With r2SCAN+rVV10, we obtain for Ru1 Ta1 Te4 [Pmn21, #31] a mean Bader charge on ruthenium atoms of -0.21 e, a mean Bader charge on tantalum atoms of 1.38 e and a mean Bader charge on tellurium atoms of -0.29 e.

Calculations on CaZnNp2O8 [Cmmm] with r2SCAN shifted to the HSE06 gap yield a n(0) of 2.14, an electronic part of the relative permittivity (εel) of 4.57, a refractive index n (λ = 589 nm) of 2.21, a long-wavelength birefringence of 0.322, a birefringence (λ = 589 nm) of 0.368 and an Abbe's number of 23.

Calculations on Hf3Zr3CrBi2 [P-62m] with DFT (r2SCAN) yield a formation energy of -0.2 eV/atom.

With DFT (r2SCAN), we obtain for C1 N2 O2 V2 [P-3m1, #164] an electron occupation of the 3d subshell per vanadium atom of 3.2, an occupied V 3d band center relative to the valence band maximum of -2.61 eV, an electron occupation of the 2p subshell per carbon atom of 1.9, an occupied C 2p band center relative to the valence band maximum of -6.81 eV, an electron occupation of the 2p subshell per oxygen atom of 4.9 and an occupied O 2p band center relative to the valence band maximum of -5.24 eV.

Calculations on In2 Ti1 Zr1 [P4/mmm, #123] with DFT (r2SCAN) yield a partial DOS of Zr 4d states at EF per eV and Zr atom of 0.90, a partial DOS of Ti 3d states at EF per eV and Ti atom of 0.73, a partial DOS of In 5s states at EF per eV and In atom of 0.016 and a partial DOS of In 5p states at EF per eV and In atom of 0.14.

With r2SCAN+U, we obtain for CsFePO4·6H2O [Imm2] a m*_DOS (electrons) of 0.33 m_e, an effective conduction band density of states (300 K) of 4.7e+18 per cm³, an energy offset of the next same-spin conduction band of 0.30 eV, a separation between the spin-up and spin-down conduction band minima of 0.08 eV, a mh* (DOS) of 24 m_e and an effective density of states at the valence band edge at 300 K of 2.9e+21 per cm³.

With DFT (r2SCAN), we obtain for Nb6 Ni6 Ta1 [R-3m, #166] a site-projected magnetic moment of Ni of 0.21 μ_B.

With DFT (r2SCAN), we obtain for Nb4 Ru5 Zr1 [P4/mmm, #123] an avg. Bader vol. (Zr) of 12.9 Å^3, an avg. Bader vol. (Nb) of 13.4 Å^3 and an avg. Bader vol. (Ru) of 18.9 Å^3.

Calculations on Cs3RbBr4 [Cmmm] with hybrid DFT (HSE06) yield a calculated bandgap energy of 5.5 eV.

With r2SCAN shifted to the HSE06 gap, we obtain for F6 In1 Na1 Sn1 [P42nm, #102] a photon energy hν at the 1 per micron onset of direct absorption of 4.88 eV, a calculated offset of the absorption onset above the band gap of 0.05 eV, a photon energy hν at the 10 per micron onset of direct absorption of 4.89 eV, a direct-transition absorption coefficient α(589 nm) of 0.00 per μm and an ideal solar conversion efficiency of a 0.5 micron thick PV cell without phonon-assisted absorption of 0.0 %.

With r2SCAN+rVV10, we obtain for In2GaCl3 [P-1] an avg. Bader vol. (In) of 26.6 Å^3, an avg. Bader vol. (Ga) of 21.9 Å^3 and an avg. Bader vol. (Cl) of 28.7 Å^3.

With DFT (r2SCAN), we obtain for K1 O2 Pa1 Se1 [P4mm, #99] a mean Bader charge on potassium atoms of 0.80 e, a mean Bader charge on protactinium atoms of 2.79 e, a mean Bader charge on oxygen atoms of -1.21 e and a mean Bader charge on selenium atoms of -1.16 e.

Calculations on P1 Rb1 Se4 Sn1 [P21/m, #11] with r2SCAN+rVV10 yield an electron occupation of the 4p subshell per selenium atom of 4.5 and an occupied Se 4p band center relative to the valence band maximum of -2.35 eV.

With r2SCAN+SOC, we obtain for Au1 Cs1 Se3 Th1 [Cmcm, #63] a magnitude of the valence-band spin splitting of 0.00 meV, a valence-band spin-splitting coefficient α of 0.00 eV Å, a conduction-band spin splitting Δc of 0.00 meV and a spin-splitting coefficient α for conduction electrons of 0.00 eV Å.

With DFT (r2SCAN), we obtain for At1 K3 O6 Rb2 [C2/m, #12] a calculated smallest direct band-gap energy Eg,dir of 1.59 eV, a calculated band gap including spin-orbit coupling of 1.58 eV and a calculated direct band gap with SOC of 1.62 eV.

Calculations on Mo2 Ru1 V3 [Cmmm, #65] with DFT (r2SCAN) yield a reflectance dip wavelength of 440 nm and a reflectivity at the bottom of the spectral dip of 58 %.

Calculations on La2AgAl3Ge4 [P-4m2] with DFT (r2SCAN) yield an unscreened Drude ħω_p of 5.04 eV, a lowest principal unscreened plasma frequency of 1.82 eV, a ħω of the lowest plasmon of 13.93 eV, a −Re(ε)/Im(ε) at a wavelength of 633 nm of 0.08, a percentage of solar radiation absorbed by an opaque slab of 36 % and a T_lum (film thickness 10 nm) of 17 %.

Calculations on Au6 In2 Ti1 [C2/m, #12] with DFT (r2SCAN) yield a real permittivity ε′ at 633 nm of -9.2 and a dielectric loss factor ε″ at 633 nm wavelength of 31.

With DFT (r2SCAN), we obtain for ScFe3Rh4 [P4/mmm] a G-modulus of 77.6 GPa, an E-modulus of 205 GPa, a Poisson's ratio ν of 0.32, a ρ of 9.18 g/cm3, a B of 192 GPa and a universal elastic anisotropy (AU) of 0.15.

With DFT (r2SCAN), we obtain for Al3 Ti1 Y2 [R-3m, #166] a formation energy of -0.5 eV/atom.

With DFT (r2SCAN), we obtain for Ag1 Ce5 Sn3 [P63/mcm, #193] a net spin magnetic moment including spin–orbit interaction of 6.95 μB per formula unit.

With r2SCAN+U+rVV10 shifted to the HSE06 gap, we obtain for Cl8 K1 Sn2 V1 [P-1, #2] a principal refractive index at 589 nm (49° from a) of 1.97, a 589 nm refractive index for polarization 23° off the c-axis of 2.01 and a refractive index n at 36° from [010] (λ = 589 nm) of 2.07.

Calculations on Fe1 Pt4 [C2, #5] with DFT (r2SCAN) yield a mean Bader charge on iron atoms of 0.99 e and a mean Bader charge on platinum atoms of -0.25 e.

With DFT (r2SCAN), we obtain for Ag1 Ir3 La2 Sn4 [P-4m2, #115] a Drude plasma frequency of 3.76 eV, a Fermi velocity vF (rms) of 4.82 ×10⁵ m/s, a product of electrical resistivity ρ and carrier mean free path λ of 17.9 ×10⁻¹⁶ Ω m², a minimum plasma frequency of 1.90 eV, an ωp,max of 4.41 eV and a ρλ product along the best axis of 13.0 ×10⁻¹⁶ Ω m².

With r2SCAN+U+rVV10 shifted to the HSE06 gap, we obtain for Br4 Ti1 Zr1 [Cm, #8] a n(0) of 2.90, an electronic part of the relative permittivity (εel) of 8.40, a refractive index n (λ = 589 nm) of 2.63, a long-wavelength birefringence of 1.418, a birefringence (λ = 589 nm) of 1.061 and a photon energy hν at the 1 per micron onset of direct absorption of 1.10 eV.

With DFT (r2SCAN), we obtain for Ga5 Ni1 Y3 [P-62m, #189] a single-crystal elastic constant C11 of 157 GPa, a single-crystal elastic constant C12 of 50.2 GPa, a single-crystal elastic constant C13 of 58.7 GPa, a single-crystal elastic constant C33 of 167 GPa and a single-crystal elastic constant C44 of 88.2 GPa.

With DFT (r2SCAN), we obtain for Mg1 Ni1 Rh1 Sc1 [P4mm, #99] an interband ε2 at 0.5 eV of 144, an interband ε2 at 0.75 eV of 73, an interband ε2 at 1 eV of 43, an interband ε2 at 1.25 eV of 33, an interband ε2 at 1.5 eV of 22 and an interband ε2 at 2 eV of 11.

With DFT (r2SCAN), we obtain for Fe1 Pt1 Rh1 Ta1 [Pmmm, #47] an avg. Bader vol. (Ta) of 12.5 Å^3, an avg. Bader vol. (Fe) of 11.0 Å^3, an avg. Bader vol. (Rh) of 15.8 Å^3 and an avg. Bader vol. (Pt) of 18.4 Å^3.

With DFT (r2SCAN), we obtain for Cu2 S2 Se1 Si1 [Imm2, #44] a me*[100] of 0.16 m_e, an effective mass of electrons along the crystallographic b axis of 0.77 m_e and an electron effective mass along the c axis of 1.6 m_e.

Calculations on In1 Mg1 Rh4 Sc2 [P4/mmm, #123] with DFT (r2SCAN) yield an interband ε2 at 0.5 eV of 63, an interband ε2 at 0.75 eV of 44, an interband ε2 at 1 eV of 39, an interband ε2 at 1.25 eV of 35, an interband ε2 at 1.5 eV of 26 and an interband ε2 at 2 eV of 13.

Calculations on Al1 Au2 Ba1 Mg1 [I-4m2, #119] with DFT (r2SCAN) yield a T_lum (film thickness 10 nm) of 33 %, a hyperbolic bandwidth of 0.00 eV and a mean imaginary dielectric constant ε₂ due to interband transitions at wavelengths of 800 to 2500 nm of 35.

With DFT (r2SCAN), we obtain for C3 O1 Sc8 [R-3m, #166] a volume-normalized absorption cross section of a small nanosphere in water (400–700 nm) of 21 μm²/μm³ and a volume-normalized absorption cross section of a small nanosphere in water (700–1350 nm) of 8.0 μm²/μm³.